Relaxed structures from a DFT study of these cases:
- a (100) superlattice of anatase TiO2 and SnO2; 2 and 2 cation planes in turn, stress-free
- rutile SnO2; stress-free

They can include metastable forms, forms that only their symmetry keeps from distorting, and reference structures, such as a clean host or a free molecule. Many lattices were held, and may come from another functional. Learned potentials proposed many of the starting structures, and made any amorphous part.

A crystal, started in the anatase structure (SnTiO4), relaxed in PBEsol with the lattice free:
{"group": "Pmna", "cell": {"a": 3.922, "b": 7.701, "c": 9.995}, "sites": [["O", "4h", 0, 0.1275, 0.8304], ["O", "4h", 0, 0.1363, 0.4169], ["O", "4h", 0, 0.3806, 0.1739], ["O", "4h", 0, 0.3856, 0.5774], ["Sn", "4h", 0, 0.1275, 0.6225], ["Ti", "4h", 0, 0.3835, 0.3665]]}

A crystal, started in the anatase structure (SnTiO4), relaxed in r2SCAN+rVV10 with the lattice free:
{"group": "Pmna", "cell": {"a": 3.915, "b": 7.699, "c": 9.933}, "sites": [["O", "4h", 0, 0.1276, 0.8315], ["O", "4h", 0, 0.1353, 0.4161], ["O", "4h", 0, 0.3802, 0.1729], ["O", "4h", 0, 0.3848, 0.5786], ["Sn", "4h", 0, 0.1274, 0.6226], ["Ti", "4h", 0, 0.383, 0.3672]]}

A crystal, started in the anatase structure (SnTiO4), relaxed in LDA with the lattice free:
{"group": "Pmna", "cell": {"a": 3.885, "b": 7.642, "c": 9.918}, "sites": [["O", "4h", 0, 0.128, 0.8305], ["O", "4h", 0, 0.1361, 0.4163], ["O", "4h", 0, 0.3807, 0.1733], ["O", "4h", 0, 0.3853, 0.5767], ["Sn", "4h", 0, 0.1277, 0.6223], ["Ti", "4h", 0, 0.3831, 0.3668]]}
